Relaxed structures from a DFT study of interstitial O near the interface of amorphous HfO2 on amorphous In2O3

They can include metastable forms and reference structures, such as a clean host or a free molecule. Learned potentials proposed many of the starting structures, and made any amorphous part.

A periodic cell (Hf40In52O159, charge +2), relaxed in r2SCAN:
251
Lattice="11 0 0 0 11 0 0 0 26.2338" pbc="T T T"
O 9.527 7.091 0.155
Hf 7.697 8.088 0.241
O 5.744 9.296 0.221
Hf 5.923 5.28 0.432
In 2.109 5.499 0.355
O 4.211 6.294 0.405
O 0.125 4.586 0.454
O 1.059 0.806 0.645
In 9.774 0.201 0.663
O 7.608 1.23 0.807
O 2.775 3.556 0.962
O 2.358 9.467 1.191
In 5.914 0.14 1.253
In 0.461 8.054 1.37
O 8.423 9.618 1.445
In 0.747 2.87 1.463
In 4.082 8.091 1.472
O 4.057 1.169 1.584
O 6.805 6.856 1.63
O 5.893 3.49 1.756
In 8.073 3.021 1.914
O 9.923 1.92 1.959
O 2.166 6.936 1.991
In 2.292 0.142 2.432
O 5.325 4.681 2.464
In 3.817 2.925 2.791
O 0.898 4.692 3.027
O 4.559 9.767 2.98
O 8.195 4.753 3.143
O 10.435 7.555 3.119
O 5.968 10.218 3.146
O 1.789 2.044 3.186
O 10.73 10.277 3.259
In 8.872 9.056 3.377
In 10.083 5.527 3.487
In 6.512 6.237 3.641
O 4.499 7.148 3.622
O 7.75 2.028 3.757
In 2.421 6.177 3.891
In 9.797 1.129 3.988
O 3.336 4.295 4.341
O 7.874 7.617 4.433
O 4.557 1.897 4.54
O 2.527 10.557 4.542
O 10.187 3.067 4.647
In 6.356 0.736 4.724
In 1.272 3.465 4.746
O 8.22 10.595 4.79
In 4.093 8.867 4.927
In 0.736 9.615 5.084
In 8.184 3.64 5.239
O 2.151 7.945 5.179
O 6.419 5.097 5.494
O 9.415 5.375 5.538
O 1.195 5.493 5.658
O 10.699 0.464 5.804
In 4.838 3.676 5.756
In 3.197 0.817 6.137
O 5.065 10.53 6.081
O 6.791 2.345 6.225
In 8.978 7.261 6.211
O 1.823 2.491 6.485
O 10.324 8.847 6.461
In 8.993 10.507 6.735
O 4.446 7.854 6.777
In 2.515 6.652 7.008
In 10.716 4.827 7.174
O 4.093 5.094 7.214
In 5.841 6.274 7.35
O 7.348 7.888 7.291
O 4.247 2.291 7.364
O 9.664 3.021 7.506
In 0.302 1.529 7.597
O 1.886 10.837 7.637
In 6.04 1.403 7.919
In 5.649 9.295 7.973
O 7.362 10.744 8.033
O 9.796 6.48 8.085
O 1.552 4.987 8.208
O 10.103 0.03 8.488
In 2.969 3.542 8.491
O 1.555 7.621 8.574
O 7.184 5.122 8.675
In 0.328 9.246 8.682
O 4.676 10.973 8.966
In 8.112 7.132 9.228
O 5.794 7.58 9.22
In 8.644 3.478 9.345
O 1.492 2.144 9.383
In 2.626 0.307 9.628
O 6.602 2.349 9.667
O 9.482 8.781 9.726
In 0.81 6.025 9.834
O 10.403 4.442 9.894
In 8.578 10.773 10.029
O 3.977 4.15 10.178
In 5.971 4.41 10.287
O 1.323 9.946 10.483
O 9.317 1.814 10.626
O 6.65 9.955 10.749
In 5.555 0.735 10.885
In 0.298 2.927 11.064
O 7.819 4.256 11.297
O 7.829 7.293 11.292
O 3.474 7.392 11.29
In 5.596 7.958 11.266
O 3.586 1.05 11.35
O 1.606 4.754 11.523
O 0.392 7.163 11.485
O 5.679 5.847 11.809
In 9.618 8.259 11.872
In 3.596 5.392 12.002
In 1.935 8.593 11.956
O 8.997 10.293 12.077
In 8.249 2.573 12.42
O 6.715 1.159 12.5
O 0.945 1.64 12.722
O 10.19 3.7 12.829
In 7.649 5.791 12.818
In 3.026 2.196 13.011
In 0.175 5.525 13.007
O 4.391 3.693 13.124
O 5.775 8.739 13.209
In 10.482 0.033 13.308
O 0.159 9.071 13.308
In 7.187 10.262 13.295
O 9.455 6.788 13.451
O 3.094 9.109 13.591
O 9.247 1.601 14.008
O 7.181 3.583 14.124
O 1.521 4.032 14.231
O 3.946 6.109 14.179
O 3.632 1.046 14.612
Hf 0.096 2.698 14.603
O 6.657 6.1 14.606
O 8.707 9.335 14.691
Hf 5.341 4.384 14.811
O 0.763 6.524 14.751
Hf 4.495 8.137 14.766
In 2.227 10.481 14.866
O 0.479 0.597 15.12
O 6.873 0.421 15.154
Hf 10.418 8.088 15.157
Hf 2.39 5.566 15.534
Hf 7.912 2.285 15.592
O 9.657 3.713 15.616
O 1.179 8.888 15.736
O 3.548 3.906 15.925
O 6.151 8.502 15.863
O 3.846 9.804 16.109
Hf 4.907 0.68 16.203
O 5.874 2.677 16.225
O 9.212 6.605 16.281
O 3.316 7.236 16.347
Hf 7.122 6.903 16.459
Hf 8.062 10.156 16.494
O 9.111 0.919 16.576
O 0.859 2.494 16.596
O 5.658 5.42 16.714
O 10.042 9.483 16.891
Hf 9.381 4.8 17.277
Hf 0.054 0.807 17.394
O 8.018 3.299 17.443
O 1.693 5.106 17.37
Hf 2.247 8.579 17.401
O 6.233 10.797 17.487
O 3.642 1.229 17.632
Hf 2.54 3.171 17.64
O 7.84 8.441 17.755
O 1.512 10.481 17.861
Hf 6.218 4.042 17.987
O 0.624 7.541 18.113
O 7.63 5.671 18.228
O 4.375 3.494 18.541
O 10.577 4.501 18.794
Hf 9.887 8.677 18.777
O 8.466 10.451 18.802
O 10.054 1.617 19.032
O 1.469 1.724 18.953
Hf 6.554 9.732 19.115
O 3.13 9.114 19.213
Hf 1.191 5.874 19.345
O 5.812 7.894 19.316
Hf 2.903 0.213 19.371
O 3.122 6.34 19.534
O 2.109 3.942 19.63
O 9.044 7.248 19.88
O 4.948 10.765 19.924
Hf 0.216 2.975 20.117
O 6.128 4.493 20.067
Hf 7.126 6.45 20.182
O 10.495 9.945 20.212
Hf 8.939 0.638 20.422
Hf 4.08 3.705 20.506
Hf 4.016 7.727 20.479
O 7.201 1.831 20.577
O 0.509 7.447 20.634
O 3.639 1.751 20.8
O 7.196 10.28 21.038
O 0.275 4.941 21.192
O 8.44 5.159 21.205
O 1.897 10.817 21.221
O 9.578 2.519 21.353
O 5.468 6.692 21.436
Hf 5.631 0.818 21.54
Hf 0.826 9.143 21.676
Hf 7.446 3.541 21.778
Hf 9.886 6.553 21.775
O 1.057 2.497 22.01
O 3.172 4.747 21.958
O 7.781 7.613 21.967
O 2.773 8.14 22.025
O 5.377 2.889 22.135
O 9.354 0.151 22.381
O 9.994 8.558 22.575
O 4.237 10.976 22.734
Hf 2.478 1.131 22.806
Hf 8.039 9.589 22.844
Hf 1.317 4.464 22.987
O 6.457 4.856 23.111
O 0.693 6.502 23.204
Hf 10.212 1.834 23.294
Hf 6.434 6.866 23.341
O 6.808 0.385 23.463
O 8.219 2.837 23.487
O 6.105 8.901 23.518
Hf 4.462 4.461 23.574
O 3.029 2.86 23.8
O 9.251 6.289 23.804
O 4.483 6.533 23.791
O 1.106 9.058 23.798
O 0.823 0.646 23.89
Hf 2.591 7.366 23.944
O 10.782 3.683 24.039
O 2.532 5.252 24.492
Hf 4.983 10.255 24.498
Hf 10.413 7.896 24.584
O 8.513 8.941 24.738
O 3.154 0.484 24.897
Hf 7.398 1.851 25.013
O 3.407 8.966 24.95
O 9.283 1.139 25.063
O 6.824 6.565 25.348
O 5.135 3.831 25.383
In 9.544 4.906 25.361
Hf 1.687 10.233 25.437
O 5.54 1.016 25.518
O 1.214 7.302 25.682
In 3.744 2.244 25.848
O 7.888 3.863 26.149
O 10.818 9.504 26.135

A periodic cell (Hf40In52O159, charge +2), relaxed in r2SCAN:
251
Lattice="11 0 0 0 11 0 0 0 26.2338" pbc="T T T"
O 10.881 9.506 0.014
Hf 5.397 5.651 0.088
Hf 7.694 8.172 0.248
O 9.506 7.193 0.309
O 5.839 9.516 0.25
O 10.97 4.591 0.407
O 1.046 0.855 0.547
O 3.698 6.579 0.528
In 9.826 0.254 0.644
O 7.732 0.888 0.781
In 1.712 5.742 0.768
O 2.703 3.693 0.992
O 2.762 9.714 1.119
In 0.75 2.905 1.35
O 6.42 4.384 1.308
In 5.727 0.398 1.386
In 4.3 8.354 1.449
O 3.763 1.27 1.558
O 6.355 7.251 1.6
O 8.658 9.382 1.69
O 9.91 2.018 1.89
In 10.693 8.399 1.92
In 7.917 2.892 2.007
O 5.281 4.781 2.178
O 1.479 7.377 2.17
In 2.103 0.182 2.45
O 6.043 2.086 2.664
In 4.068 3.019 2.725
O 0.996 4.854 2.872
O 0.169 10.274 3.085
O 8.189 4.727 3.226
O 5.622 10.229 3.242
O 1.401 2.03 3.261
In 6.434 6.09 3.442
O 4.26 7.53 3.432
In 7.514 9.316 3.377
In 10.132 5.42 3.614
In 2.355 6.519 3.834
O 10.002 7.529 3.76
In 10.293 1.488 3.912
O 8.244 2.002 4.048
O 3.472 4.555 4.173
O 7.162 7.684 4.495
O 2.691 10.615 4.496
In 6.324 1.028 4.572
In 1.552 3.673 4.645
O 4.324 2.044 4.677
O 10.416 3.492 4.765
In 4.237 9.107 4.849
In 0.799 9.657 5.039
O 7.856 10.502 5.034
In 8.206 3.715 5.328
O 2.234 8.119 5.317
O 6.338 5.119 5.395
O 1.259 5.653 5.56
O 10.736 0.543 5.696
O 9.196 5.566 5.686
In 8.95 7.596 5.658
In 4.765 3.776 5.818
In 3.219 0.92 6.147
O 6.696 2.483 6.205
O 5.128 10.756 6.183
O 1.877 2.631 6.421
O 10.378 8.958 6.483
O 4.62 7.968 6.619
In 9.022 10.63 6.691
In 10.734 4.981 6.969
In 2.618 6.772 6.994
In 6.004 6.397 7.143
O 7.575 7.992 7.182
O 4.155 5.247 7.259
In 0.362 1.7 7.508
O 4.238 2.377 7.494
O 9.706 3.162 7.502
O 1.938 10.942 7.602
In 5.769 9.408 7.794
In 6.064 1.462 7.905
O 1.526 5.038 8.129
O 7.481 10.845 8.224
O 10.044 6.481 8.297
O 10.236 0.167 8.362
In 2.966 3.662 8.53
In 0.429 9.316 8.527
O 7.26 5.238 8.623
O 1.705 7.717 8.587
O 5.923 7.736 9.048
O 4.791 0.001 9.054
In 8.257 7.248 9.07
O 1.507 2.219 9.356
In 8.733 3.63 9.351
In 2.683 0.406 9.584
O 6.692 2.452 9.622
In 0.665 6.106 9.675
O 9.59 8.933 9.662
In 8.886 10.986 9.956
O 4.031 4.216 10.187
In 6.023 4.476 10.178
O 10.412 4.486 10.184
O 1.361 10.025 10.394
O 9.413 1.923 10.638
In 5.52 0.811 10.915
In 5.465 7.928 11.035
In 0.389 2.89 11.11
O 3.44 7.37 11.235
O 7.839 7.423 11.158
O 3.551 1.22 11.332
O 7.799 4.342 11.348
O 0.414 7.154 11.429
O 5.98 9.832 11.543
O 1.654 4.682 11.601
O 5.663 5.947 11.721
In 9.658 8.304 11.767
In 1.93 8.627 11.808
In 3.604 5.364 11.98
O 8.958 10.314 11.975
O 6.848 1.242 12.361
In 8.33 2.674 12.453
In 7.594 5.975 12.701
O 0.918 1.547 12.781
In 0.147 5.523 12.883
O 10.228 3.675 12.952
In 2.987 2.243 13.078
O 4.466 3.672 13.131
O 0.24 9.046 13.248
In 7.177 10.348 13.219
O 9.444 6.843 13.382
O 3.145 9.051 13.497
In 10.36 10.899 13.455
O 6.105 8.521 13.861
O 9.249 1.543 14.037
O 3.786 6.1 14.108
O 7.208 3.374 14.24
O 1.641 3.837 14.236
O 6.608 5.915 14.53
O 3.671 0.938 14.578
Hf 0.127 2.607 14.606
O 8.882 9.424 14.608
O 0.719 6.346 14.748
Hf 5.417 4.181 14.828
Hf 4.254 8.001 14.759
In 2.221 10.416 14.788
O 6.91 0.298 15.126
Hf 10.433 7.961 15.126
O 0.497 0.507 15.192
O 6.315 8.434 15.345
Hf 2.374 5.391 15.513
Hf 7.961 2.127 15.662
O 9.681 3.53 15.712
O 1.197 8.812 15.719
O 3.602 3.791 15.94
O 3.835 9.656 16.108
Hf 4.92 0.605 16.213
O 9.143 6.381 16.182
O 5.891 2.52 16.277
Hf 7.155 6.685 16.383
O 3.331 7.092 16.375
Hf 8.104 9.998 16.482
O 9.19 0.713 16.625
O 0.935 2.447 16.605
O 5.699 5.264 16.705
O 9.855 8.915 16.923
Hf 9.383 4.663 17.319
Hf 0.13 0.806 17.433
O 1.759 4.996 17.387
Hf 2.304 8.512 17.411
O 8.036 3.148 17.526
O 7.223 8.353 17.471
O 6.295 10.796 17.472
O 3.575 1.055 17.595
Hf 2.596 3.072 17.667
Hf 6.255 3.924 18.041
O 1.314 10.272 18.02
O 0.771 7.392 18.113
O 7.646 5.58 18.224
O 4.438 3.3 18.563
O 10.627 4.42 18.791
O 8.535 10.135 18.785
O 10.06 1.535 19.022
O 1.497 1.627 18.965
Hf 10.192 8.59 18.96
Hf 6.54 9.641 19.092
O 3.198 9 19.22
Hf 2.917 0.101 19.435
Hf 1.265 5.767 19.361
O 5.824 7.839 19.529
O 2.158 3.841 19.627
O 3.19 6.23 19.603
O 9.017 7.258 19.785
O 4.968 10.721 19.885
Hf 0.236 2.896 20.139
O 6.132 4.461 20.074
Hf 7.142 6.39 20.228
Hf 8.944 0.518 20.4
O 10.539 9.96 20.371
O 7.216 1.763 20.549
Hf 4.112 3.611 20.523
O 0.46 7.483 20.589
Hf 4.032 7.611 20.61
O 3.647 1.653 20.807
O 7.202 10.208 21.013
O 0.322 4.916 21.154
O 8.469 5.119 21.247
O 1.973 10.68 21.243
O 9.589 2.444 21.314
Hf 5.654 0.736 21.534
O 5.474 6.572 21.611
Hf 7.495 3.446 21.796
Hf 9.905 6.531 21.842
Hf 0.88 9.078 21.832
O 3.211 4.692 21.933
O 7.835 7.565 21.948
O 1.094 2.431 21.975
O 5.402 2.821 22.112
O 2.766 7.974 22.133
O 9.287 0.112 22.358
O 10.014 8.519 22.67
O 4.27 10.887 22.718
Hf 2.513 1.054 22.819
Hf 8.033 9.545 22.88
Hf 1.336 4.433 22.993
O 6.533 4.731 23.19
O 0.581 6.427 23.206
Hf 10.245 1.733 23.264
Hf 6.63 6.744 23.412
O 6.779 0.264 23.466
O 8.232 2.679 23.451
Hf 4.478 4.385 23.549
O 6.161 8.774 23.615
O 0.839 0.524 23.785
O 3.013 2.813 23.773
O 9.123 6.279 23.867
O 1.162 8.974 23.898
O 10.776 3.611 23.974
Hf 2.636 7.278 24.142
O 4.712 6.359 24.216
O 2.55 5.221 24.404
Hf 5.053 10.28 24.532
Hf 10.446 7.868 24.725
O 8.549 8.995 24.805
O 3.166 0.447 24.858
O 3.532 8.921 24.95
O 9.378 0.998 24.977
Hf 7.485 1.728 25.086
In 9.447 4.729 25.261
O 4.928 3.889 25.436
O 6.973 6.562 25.444
O 5.522 1.129 25.552
O 1.21 7.261 25.631
Hf 1.785 10.142 25.558
In 3.577 2.272 25.851
O 8.082 3.428 26.076

A periodic cell (Hf40In52O159, charge +2), relaxed in r2SCAN:
251
Lattice="11 0 0 0 11 0 0 0 26.2338" pbc="T T T"
Hf 5.324 5.56 0.096
O 10.965 9.63 0.063
Hf 7.697 8.189 0.19
O 5.882 9.521 0.172
O 9.542 7.257 0.274
O 1.498 1.049 0.444
O 3.719 6.656 0.42
O 10.921 4.61 0.47
In 9.603 0.136 0.577
In 1.7 5.786 0.716
O 7.614 1.063 0.828
O 2.704 3.796 0.96
O 2.917 9.807 1.107
In 5.717 0.345 1.305
In 0.791 2.907 1.32
In 4.369 8.351 1.453
O 3.971 1.44 1.647
O 8.657 9.457 1.641
O 10.021 1.852 1.744
O 6.52 7.524 1.795
In 8.17 2.926 1.926
In 10.69 8.452 1.92
O 5.322 4.952 1.955
O 1.456 7.381 2.161
In 2.257 0.24 2.466
In 4.066 3.307 2.644
O 6.171 2.609 2.728
O 8.354 4.85 2.767
O 1.062 4.887 2.895
O 0.245 10.297 3.079
O 1.433 2.034 3.227
O 5.715 10.345 3.161
In 7.405 9.061 3.283
In 6.543 5.848 3.4
O 4.174 7.612 3.428
In 10.168 5.437 3.568
O 9.934 7.557 3.72
In 10.343 1.311 3.815
O 6.315 3.509 3.841
In 2.342 6.509 3.844
O 8.287 1.835 3.915
O 3.462 4.55 4.239
O 10.363 3.379 4.546
O 7.074 7.491 4.529
O 2.673 10.56 4.503
In 6.38 0.847 4.624
O 4.382 1.937 4.604
In 1.515 3.636 4.663
In 4.17 9.024 4.963
O 7.894 10.274 4.951
In 0.777 9.614 5.067
In 8.314 3.514 5.402
O 2.197 8.057 5.372
O 6.511 5.032 5.581
O 9.265 5.482 5.596
O 1.218 5.595 5.575
In 8.883 7.527 5.641
O 10.698 0.48 5.689
In 4.882 3.689 5.732
In 3.221 0.894 6.104
O 6.853 2.222 6.226
O 5.098 10.621 6.161
O 1.831 2.569 6.421
O 10.35 8.868 6.488
O 4.579 7.877 6.725
In 8.984 10.543 6.663
In 10.733 4.975 7.029
In 2.623 6.693 7.033
O 4.159 5.148 7.21
In 6.004 6.307 7.197
O 7.567 7.875 7.227
O 4.27 2.335 7.405
O 9.669 3.12 7.387
In 0.334 1.584 7.519
O 1.895 10.894 7.575
In 6.027 1.349 7.897
In 5.737 9.304 7.899
O 1.557 5.01 8.145
O 7.412 10.73 8.11
O 10.129 0.098 8.392
O 10.078 6.437 8.376
In 2.998 3.603 8.474
O 7.297 5.139 8.647
O 1.666 7.67 8.602
In 0.356 9.264 8.575
O 4.717 10.942 9.008
In 8.246 7.165 9.126
O 5.942 7.625 9.154
O 1.523 2.161 9.341
In 8.685 3.48 9.305
In 2.66 0.326 9.574
O 6.632 2.363 9.624
O 9.557 8.843 9.705
In 0.748 6.032 9.762
O 10.432 4.359 9.97
In 8.639 10.795 9.994
O 4.032 4.17 10.164
In 6.027 4.45 10.2
O 1.349 9.966 10.424
O 9.338 1.805 10.607
In 5.574 0.788 10.867
O 6.672 9.985 10.886
In 0.362 2.861 11.063
O 7.904 7.308 11.223
In 5.667 7.978 11.199
O 3.596 1.07 11.331
O 7.834 4.252 11.303
O 3.546 7.407 11.253
O 1.653 4.725 11.509
O 0.454 7.143 11.47
O 5.718 5.871 11.753
In 9.687 8.263 11.825
In 1.976 8.602 11.868
In 3.643 5.38 11.959
O 9.043 10.29 12.056
In 8.299 2.573 12.412
O 6.736 1.18 12.5
O 0.973 1.594 12.737
In 7.676 5.833 12.745
O 10.236 3.666 12.841
In 3.057 2.174 13.018
In 0.23 5.496 12.961
O 4.426 3.674 13.11
O 5.805 8.66 13.209
In 7.196 10.229 13.217
O 0.205 9.042 13.302
In 10.498 10.986 13.334
O 9.502 6.767 13.415
O 3.086 9.043 13.574
O 9.28 1.564 14.006
O 7.191 3.464 14.149
O 1.561 3.983 14.228
O 3.982 6.07 14.174
O 3.669 0.98 14.594
Hf 0.126 2.658 14.595
O 6.731 5.98 14.581
O 0.797 6.47 14.74
Hf 4.497 8.079 14.727
O 8.727 9.275 14.654
Hf 5.382 4.299 14.803
In 2.246 10.423 14.856
O 6.909 0.343 15.13
O 0.516 0.55 15.14
Hf 10.41 7.998 15.117
Hf 2.424 5.505 15.532
Hf 7.947 2.196 15.604
O 9.676 3.636 15.63
O 6.169 8.391 15.826
O 1.172 8.829 15.764
O 3.581 3.843 15.915
O 3.858 9.739 16.105
Hf 4.935 0.621 16.196
O 5.903 2.593 16.245
O 9.229 6.508 16.257
O 3.327 7.19 16.34
Hf 7.154 6.804 16.444
Hf 8.085 10.065 16.466
O 9.16 0.808 16.575
O 0.89 2.47 16.596
O 5.696 5.338 16.705
O 10.034 9.274 16.872
Hf 9.404 4.724 17.29
Hf 0.109 0.79 17.401
O 1.752 5.064 17.382
Hf 2.303 8.521 17.439
O 8.048 3.215 17.462
O 6.27 10.704 17.452
O 3.651 1.163 17.61
Hf 2.575 3.123 17.644
O 7.807 8.356 17.735
O 1.515 10.404 17.878
Hf 6.253 3.973 18.001
O 7.657 5.602 18.241
O 0.693 7.489 18.169
O 4.409 3.429 18.541
O 10.618 4.453 18.793
Hf 9.953 8.603 18.832
O 8.513 10.347 18.793
O 1.499 1.669 18.941
O 10.085 1.557 19.027
Hf 6.585 9.66 19.107
O 3.175 9.026 19.256
Hf 2.934 0.148 19.375
Hf 1.225 5.819 19.389
O 5.84 7.832 19.422
O 2.136 3.881 19.633
O 3.17 6.259 19.603
O 4.988 10.747 19.843
O 9.082 7.166 19.878
Hf 0.242 2.922 20.133
O 6.141 4.464 20.078
Hf 7.154 6.395 20.214
O 10.517 9.878 20.26
Hf 8.954 0.578 20.409
O 7.219 1.78 20.538
Hf 4.089 3.656 20.504
Hf 4.042 7.639 20.584
O 0.527 7.402 20.688
O 3.646 1.69 20.779
O 7.205 10.22 21.03
O 0.3 4.904 21.192
O 1.926 10.724 21.202
O 9.582 2.476 21.328
O 8.435 5.129 21.301
Hf 5.639 0.754 21.498
O 5.51 6.619 21.583
Hf 7.465 3.46 21.778
Hf 9.902 6.53 21.844
Hf 0.871 9.075 21.76
O 1.071 2.445 21.994
O 3.203 4.708 21.961
O 7.83 7.59 21.958
O 5.378 2.826 22.116
O 2.797 7.983 22.128
O 9.338 0.112 22.359
O 10.023 8.525 22.648
O 4.275 10.834 22.626
Hf 2.493 1.04 22.781
Hf 8.056 9.547 22.87
Hf 1.315 4.43 23.028
O 6.498 4.711 23.22
Hf 10.23 1.76 23.278
O 0.536 6.412 23.291
O 6.773 0.295 23.445
Hf 6.631 6.719 23.41
O 8.212 2.725 23.452
Hf 4.449 4.344 23.564
O 6.234 8.754 23.672
O 0.831 0.585 23.832
O 2.967 2.812 23.79
O 9.051 6.331 23.898
O 1.175 9.018 23.856
O 10.746 3.633 24.025
O 4.685 6.338 24.141
Hf 2.666 7.292 24.121
O 2.525 5.223 24.459
Hf 5.068 10.288 24.461
O 3.218 0.41 24.728
Hf 10.48 7.904 24.694
O 8.64 9.119 24.826
O 3.553 8.926 24.925
O 9.277 1.087 25.011
Hf 7.388 1.832 25.048
In 9.415 4.787 25.291
O 5.483 1.113 25.511
O 4.943 3.809 25.472
O 6.897 6.551 25.53
Hf 1.846 10.165 25.536
O 1.239 7.357 25.638
In 3.434 2.197 25.873
O 7.911 3.583 26.099

A periodic cell (Hf40In52O159, charge +2), relaxed in r2SCAN:
251
Lattice="11 0 0 0 11 0 0 0 26.2338" pbc="T T T"
Hf 5.407 5.406 0.06
O 10.921 9.644 0.115
O 9.479 7.113 0.156
Hf 7.678 8.114 0.204
O 1.548 1.12 0.338
O 5.814 9.406 0.26
In 9.408 0.082 0.505
O 10.801 4.673 0.704
O 3.821 6.397 0.707
O 7.456 1.137 0.845
O 2.629 3.808 0.898
In 1.651 5.821 0.859
O 2.837 9.954 1.05
In 0.689 2.853 1.156
In 4.12 8.362 1.262
In 5.659 0.246 1.388
O 9.935 1.798 1.597
O 8.636 9.422 1.612
O 4.003 1.511 1.713
O 5.788 4.464 1.746
In 8.055 2.933 1.897
O 6.735 7.287 1.86
In 10.768 8.623 2.053
O 1.52 7.527 2.183
In 2.253 0.335 2.473
In 3.941 3.571 2.546
O 8.285 4.684 2.99
O 1.252 5.063 3.027
O 1.272 2.089 3.077
O 5.804 2.468 3.153
O 0.358 10.332 3.238
O 5.985 10.288 3.243
O 4.169 8.069 3.318
In 7.476 8.726 3.286
In 6.454 5.733 3.399
In 10.171 5.428 3.457
O 9.666 7.526 3.505
In 10.361 1.294 3.708
O 8.332 1.814 3.735
O 4.304 5.316 3.861
In 2.526 6.749 3.893
O 10.388 3.413 4.447
O 5.911 2.459 4.469
O 3.41 2.863 4.506
O 2.854 10.838 4.475
In 6.975 0.533 4.656
In 1.467 3.658 4.68
O 6.986 7.275 4.742
O 8.279 9.856 4.95
In 4.37 9.332 4.957
In 1.073 9.949 5.398
In 8.56 3.505 5.545
O 6.743 4.671 5.523
O 2.411 8.275 5.461
In 4.689 4.128 5.635
O 1.678 5.641 5.626
O 9.6 5.64 5.603
In 9.082 7.68 5.618
O 10.723 0.667 5.692
O 5.262 0.164 5.917
In 3.318 1.234 6.014
O 7.825 1.619 6.368
O 10.54 8.975 6.526
O 1.815 2.792 6.624
In 9.066 10.692 6.734
In 6.288 6.567 6.843
O 4.88 8.323 6.76
In 0.009 5.167 7.097
O 4.464 5.563 7.104
In 2.877 6.938 7.114
O 4.497 2.634 7.195
O 2.016 0.029 7.291
O 7.858 7.872 7.297
O 9.88 3.31 7.377
In 6.161 1.377 7.64
In 0.359 1.642 7.566
O 1.841 5.155 8.21
O 7.486 10.682 8.21
O 10.271 0.062 8.447
In 5.884 9.291 8.396
In 3 3.498 8.49
O 7.534 5.091 8.547
O 10.375 6.667 8.462
In 0.212 8.952 8.623
O 4.681 0.103 8.737
O 1.916 7.783 8.715
O 6.036 7.339 9.148
In 8.361 7.031 9.171
In 8.801 3.49 9.287
In 2.629 0.181 9.425
O 1.59 2.083 9.376
O 6.671 2.379 9.431
O 9.485 8.839 9.809
O 10.598 4.322 9.907
In 0.96 5.999 9.871
In 6.09 4.547 9.988
In 8.742 10.827 10.006
O 4.116 4.082 10.113
O 1.318 9.893 10.349
In 5.586 0.817 10.609
O 9.374 1.803 10.597
O 6.346 9.811 10.576
In 0.395 2.835 11.109
O 3.621 0.86 11.209
O 7.844 4.215 11.226
In 5.645 7.829 11.202
O 7.912 7.204 11.26
O 3.521 7.312 11.261
O 0.439 7.136 11.511
O 1.693 4.712 11.567
O 5.731 5.749 11.746
In 1.977 8.59 11.834
In 9.632 8.229 11.892
In 3.682 5.284 11.959
O 8.822 10.237 12.081
O 6.675 1.122 12.306
In 8.235 2.536 12.355
O 1.079 1.702 12.789
O 10.189 3.665 12.825
In 7.683 5.713 12.768
In 3.164 1.984 12.864
In 0.22 5.488 13.005
O 4.349 3.602 13.145
O 5.744 8.612 13.186
In 6.972 10.25 13.195
O 0.125 9.033 13.325
O 9.48 6.724 13.478
O 3.038 9.004 13.562
In 10.079 10.763 13.697
O 9.201 1.589 13.982
O 7.125 3.422 14.098
O 3.982 6.038 14.208
O 1.397 4.112 14.337
Hf 0.104 2.635 14.54
O 3.643 0.905 14.554
O 6.726 5.935 14.601
Hf 4.449 8.07 14.749
O 8.698 9.31 14.659
Hf 5.329 4.278 14.799
O 0.806 6.541 14.765
In 2.156 10.398 14.791
O 6.821 0.328 15.095
O 0.433 0.521 15.144
Hf 10.388 7.944 15.174
Hf 7.881 2.207 15.59
O 9.609 3.598 15.628
Hf 2.398 5.504 15.56
O 6.147 8.394 15.817
O 1.122 8.841 15.776
O 3.511 3.814 15.925
O 3.783 9.731 16.092
Hf 4.847 0.6 16.192
O 5.839 2.588 16.231
O 9.184 6.501 16.295
Hf 7.088 6.783 16.445
O 3.296 7.198 16.366
O 9.072 0.783 16.538
Hf 7.984 10.04 16.486
O 0.831 2.433 16.58
O 5.617 5.329 16.708
O 9.959 9.307 16.883
Hf 9.344 4.689 17.279
Hf 0.029 0.764 17.391
O 1.691 5.057 17.397
Hf 2.232 8.52 17.435
O 6.186 10.686 17.445
O 7.971 3.199 17.463
O 3.562 1.146 17.6
Hf 2.492 3.104 17.632
O 7.747 8.332 17.776
O 1.438 10.396 17.899
Hf 6.173 3.956 17.997
O 7.585 5.579 18.239
O 0.611 7.482 18.167
O 4.333 3.39 18.542
O 10.548 4.427 18.795
Hf 9.845 8.589 18.803
O 8.411 10.358 18.79
O 1.416 1.656 18.946
O 10.002 1.54 19.024
Hf 6.495 9.658 19.119
O 3.105 9.018 19.267
Hf 2.851 0.14 19.372
Hf 1.15 5.805 19.387
O 5.757 7.827 19.433
O 2.053 3.862 19.637
O 3.098 6.236 19.606
O 4.913 10.766 19.829
O 9.034 7.12 19.877
Hf 0.162 2.905 20.131
O 6.056 4.458 20.072
Hf 7.089 6.388 20.189
O 10.414 9.843 20.257
Hf 8.873 0.566 20.409
O 7.138 1.761 20.532
Hf 4 3.635 20.494
Hf 3.966 7.622 20.579
O 0.484 7.373 20.706
O 3.54 1.671 20.807
O 7.123 10.207 21.045
O 0.211 4.881 21.21
O 1.826 10.713 21.199
O 9.496 2.47 21.332
O 8.339 5.127 21.303
Hf 5.558 0.738 21.505
O 5.434 6.605 21.591
Hf 0.783 9.058 21.745
Hf 7.373 3.451 21.759
Hf 9.828 6.509 21.833
O 3.106 4.686 21.946
O 7.757 7.607 21.936
O 0.963 2.435 22.023
O 5.295 2.809 22.104
O 2.737 7.975 22.136
O 9.266 0.105 22.365
O 4.21 10.75 22.599
O 9.963 8.511 22.654
Hf 2.406 1.017 22.765
Hf 7.999 9.536 22.884
Hf 1.226 4.397 23.045
O 6.409 4.693 23.213
Hf 10.117 1.773 23.291
O 0.474 6.396 23.311
O 8.107 2.703 23.431
Hf 6.579 6.694 23.38
O 6.67 0.286 23.45
Hf 4.356 4.338 23.538
O 6.2 8.724 23.715
O 2.894 2.782 23.785
O 8.978 6.31 23.842
O 0.732 0.578 23.852
O 1.127 8.994 23.862
O 10.682 3.626 24.132
Hf 2.591 7.255 24.093
O 4.628 6.311 24.192
O 2.48 5.198 24.43
Hf 4.995 10.241 24.444
O 3.158 0.353 24.647
Hf 10.436 7.864 24.686
O 8.62 9.114 24.851
O 9.1 1.077 24.986
Hf 7.237 1.881 25.042
O 3.494 8.834 25.038
O 4.955 3.677 25.387
In 9.378 4.894 25.386
O 6.866 6.513 25.497
Hf 1.746 10.198 25.498
O 5.389 0.99 25.552
O 1.215 7.294 25.659
In 3.425 2.136 25.856
O 7.862 3.624 26.071
